Computed values

crystal, symmetry, case, method, remark, result
monoclinic zirconium dioxide, -, "Hf_Zr–Ti_Zr center, charge -1, spin 1/2, about C1 symmetry, nucleus: Ti with 7 O at 2.03 to 2.34 Å, part of the defect and with the most spin", HSE06, "transition-metal guests' couplings missed their lab check; the orbital term is left out, and may be large", dipolar hyperfine constant T for ⁴⁷Ti (A∥ = a_iso + 2T) 16.5 MHz
amorphous Ga-Zn oxide (Ga:Zn = 1:1), -, "H atom (neighbours Ga at 1.63 Å (which has 3 O), Zn at 1.88 Å (3 O); nearest O at 2.82 and 2.92 Å) at an O vacancy holding one H (charge -1; as H on metal; the missing O was bonded to 1 Ga and 2 Zn; nearest metals Ga at 1.7 Å, Zn at 2.0 Å, Zn at 2.3 Å, Zn at 2.8 Å and Ga at 3.6 Å)", r2SCAN, "such values missed their lab check, which had only other elements; a learned potential made the glass; it may ionize in a larger cell; metals trap two of the electrons", C_Q(²H) 0.067 MHz; asymmetry parameter of the nuclear quadrupole interaction 0.29
luzonite Ga3AlAs4, P-43m, "Be on Ga's site, an ordered alloy", HSE06 + a hydrogenic model with r²SCAN's band mass, not checked against measurements, trap level Et − Ev (0/-) 0.04 eV; trap depth Ec − Et (0/-) 1.63 eV
clean InP(110) surface, -, "reaction In(CH3)3(g) → In(CH3)2* + CH3* (dissociative adsorption; In(CH3)2 goes to the P atom and CH3 to the In atom) at two top atoms that face each other across a trough (bare In and bare P), lateral cell size 1.47 nm²", HSE06-D3(BJ)//r²SCAN+rVV10, "its k-points omit Γ, so the gap may be too wide", "computed gap between the highest occupied and lowest unoccupied levels of the unreacted thin slab (surface states included) 2.37 eV; position of the slab's highest filled level on the vacuum scale prior to the reaction step -5.83 eV; lowest unoccupied energy level of the starting slab with respect to vacuum -3.46 eV; computed E_gap (thin slab, incl. surface states, products adsorbed) 2.26 eV"